Simulation summary

formula	space group	method	remark	formation energy referenced to the P6̄2m phases of Y₃Ag₃Si₂Ge and Y₃Pd₃Si₂Ge [meV/atom]
Y₃Ag₂PdSi₂Ge	Amm2, orthorhombic	LAK	doubtful: it includes the strain energy of another functional's geometry	1.200